DFT results

| Compound | Space group | Case | Theory | Result |
|---|---|---|---|---|
| PdS | P42/mmc | temperature: 300, mass of: S, mass: 43.1 | Boltzmann equation in r2SCAN, with S's mass set to 43.1 | mean phonon Γ/ω at 300 K (r2SCAN BTE, atomic mass of one species altered) 0.41 %; share of κ_lat due to interband phonon tunnelling at 300 K (r2SCAN, Boltzmann equation, mass substitution on one element) 0.19 %; four-phonon scattering fraction for heat-carrying modes at 300 K from the Boltzmann transport equation with r2SCAN and an altered atomic mass for one element 11.2 %; mean free path above which phonons carry half of the heat at 300 K (Boltzmann transport equation, r²SCAN, altered mass for one element) 122.2 nm |
| RuCa₃NaO₆ | R3̄c | temperature: 300, mass of: Na, mass: 200.0 | Boltzmann equation in r2SCAN, with Na's mass set to 200 | mean phonon Γ/ω at 300 K (r2SCAN BTE, atomic mass of one species altered) 2.20 %; share of κ_lat due to interband phonon tunnelling at 300 K (r2SCAN, Boltzmann equation, mass substitution on one element) 14.00 %; four-phonon scattering fraction for heat-carrying modes at 300 K from the Boltzmann transport equation with r2SCAN and an altered atomic mass for one element 6.0 %; mean free path above which phonons carry half of the heat at 300 K (Boltzmann transport equation, r²SCAN, altered mass for one element) 18.3 nm |
| ordered Mg₀.₂Hg₀.₈Te | I4̄m2 | temperature: 300, mass of: Hg, mass: 112.4 | Boltzmann equation in r2SCAN+rVV10, with Hg's mass set to 112.4 | mean phonon Γ/ω at 300 K (r2SCAN BTE, atomic mass of one species altered) 10.43 % |
| ZnSb₂ | I4₁22 | temperature: 300, mass of: Zn, mass: 112.4 | Boltzmann equation in r2SCAN+rVV10, with Zn's mass set to 112.4 | mean phonon Γ/ω at 300 K (r2SCAN BTE, atomic mass of one species altered) 3.70 %; share of κ_lat due to interband phonon tunnelling at 300 K (r2SCAN, Boltzmann equation, mass substitution on one element) 4.79 %; four-phonon scattering fraction for heat-carrying modes at 300 K from the Boltzmann transport equation with r2SCAN and an altered atomic mass for one element 10.4 %; mean free path above which phonons carry half of the heat at 300 K (Boltzmann transport equation, r²SCAN, altered mass for one element) 43.8 nm |
| ZnCu₂GeTe₄ | I4̄ | temperature: 300, mass of: Ge, mass: 28.1 | Boltzmann equation in r2SCAN+rVV10, with Ge's mass set to 28.1 | mean phonon Γ/ω at 300 K (r2SCAN BTE, atomic mass of one species altered) 1.10 %; share of κ_lat due to interband phonon tunnelling at 300 K (r2SCAN, Boltzmann equation, mass substitution on one element) 0.85 %; four-phonon scattering fraction for heat-carrying modes at 300 K from the Boltzmann transport equation with r2SCAN and an altered atomic mass for one element 16.1 %; mean free path above which phonons carry half of the heat at 300 K (Boltzmann transport equation, r²SCAN, altered mass for one element) 154.5 nm |
| Ca4Al6O13 | I-43m | temperature: 300, mass of: Ca, mass: 137.0 | Boltzmann equation in r2SCAN, with Ca's mass set to 137 | mean phonon Γ/ω at 300 K (r2SCAN BTE, atomic mass of one species altered) 1.42 %; four-phonon scattering fraction for heat-carrying modes at 300 K from the Boltzmann transport equation with r2SCAN and an altered atomic mass for one element 6.7 % |
| Cd2Sn2Bi3P | C2 | temperature: 300, mass of: Bi, mass: 121.8 | Boltzmann equation in r2SCAN+rVV10, with Bi's mass set to 121.8 | mean phonon Γ/ω at 300 K (r2SCAN BTE, atomic mass of one species altered) 2.95 %; share of κ_lat due to interband phonon tunnelling at 300 K (r2SCAN, Boltzmann equation, mass substitution on one element) 6.28 %; four-phonon scattering fraction for heat-carrying modes at 300 K from the Boltzmann transport equation with r2SCAN and an altered atomic mass for one element 25.0 %; mean free path above which phonons carry half of the heat at 300 K (Boltzmann transport equation, r²SCAN, altered mass for one element) 11.7 nm |
| Mn₃LiI₈ | R3̄m | temperature: 300, mass of: Li, mass: 108.0 | Boltzmann equation in r2SCAN+rVV10, with Li's mass set to 108 | mean phonon Γ/ω at 300 K (r2SCAN BTE, atomic mass of one species altered) 4.64 %; share of κ_lat due to interband phonon tunnelling at 300 K (r2SCAN, Boltzmann equation, mass substitution on one element) 16.20 %; four-phonon scattering fraction for heat-carrying modes at 300 K from the Boltzmann transport equation with r2SCAN and an altered atomic mass for one element 13.0 %; mean free path above which phonons carry half of the heat at 300 K (Boltzmann transport equation, r²SCAN, altered mass for one element) 9.6 nm |
| wolframite-type WNiO₄ | - | temperature: 300, mass of: W, mass: 58.7 | Boltzmann equation in r2SCAN, with W's mass set to 58.7 | mean phonon Γ/ω at 300 K (r2SCAN BTE, atomic mass of one species altered) 1.50 %; share of κ_lat due to interband phonon tunnelling at 300 K (r2SCAN, Boltzmann equation, mass substitution on one element) 3.47 %; four-phonon scattering fraction for heat-carrying modes at 300 K from the Boltzmann transport equation with r2SCAN and an altered atomic mass for one element 4.0 %; mean free path above which phonons carry half of the heat at 300 K (Boltzmann transport equation, r²SCAN, altered mass for one element) 27.9 nm |
| CrSbO₄ | I4₁md | temperature: 300, mass of: Sb, mass: 180.9 | Boltzmann equation in r2SCAN, with Sb's mass set to 180.9 | mean phonon Γ/ω at 300 K (r2SCAN BTE, atomic mass of one species altered) 0.63 %; share of κ_lat due to interband phonon tunnelling at 300 K (r2SCAN, Boltzmann equation, mass substitution on one element) 1.14 %; four-phonon scattering fraction for heat-carrying modes at 300 K from the Boltzmann transport equation with r2SCAN and an altered atomic mass for one element 2.2 %; mean free path above which phonons carry half of the heat at 300 K (Boltzmann transport equation, r²SCAN, altered mass for one element) 146.9 nm |
| HgCu₂GeSe₂S₂ | C2 | temperature: 300, mass of: Hg, mass: 112.4 | Boltzmann equation in r2SCAN, with Hg's mass set to 112.4 | mean phonon Γ/ω at 300 K (r2SCAN BTE, atomic mass of one species altered) 3.93 %; share of κ_lat due to interband phonon tunnelling at 300 K (r2SCAN, Boltzmann equation, mass substitution on one element) 5.55 %; four-phonon scattering fraction for heat-carrying modes at 300 K from the Boltzmann transport equation with r2SCAN and an altered atomic mass for one element 25.5 %; mean free path above which phonons carry half of the heat at 300 K (Boltzmann transport equation, r²SCAN, altered mass for one element) 69.9 nm |
| In₄HgAs₄Se | R3m | temperature: 300, mass of: Hg, mass: 112.4 | Boltzmann equation in r2SCAN+rVV10, with Hg's mass set to 112.4 | mean phonon Γ/ω at 300 K (r2SCAN BTE, atomic mass of one species altered) 3.02 %; share of κ_lat due to interband phonon tunnelling at 300 K (r2SCAN, Boltzmann equation, mass substitution on one element) 3.97 %; four-phonon scattering fraction for heat-carrying modes at 300 K from the Boltzmann transport equation with r2SCAN and an altered atomic mass for one element 33.7 %; mean free path above which phonons carry half of the heat at 300 K (Boltzmann transport equation, r²SCAN, altered mass for one element) 27.5 nm |
| Cr₃GaMg₂S₈ | R3̄m | temperature: 300, mass of: Ga, mass: 27.0 | Boltzmann equation in r2SCAN, with Ga's mass set to 27 | mean phonon Γ/ω at 300 K (r2SCAN BTE, atomic mass of one species altered) 0.77 %; share of κ_lat due to interband phonon tunnelling at 300 K (r2SCAN, Boltzmann equation, mass substitution on one element) 2.20 %; four-phonon scattering fraction for heat-carrying modes at 300 K from the Boltzmann transport equation with r2SCAN and an altered atomic mass for one element 4.3 %; mean free path above which phonons carry half of the heat at 300 K (Boltzmann transport equation, r²SCAN, altered mass for one element) 131.1 nm |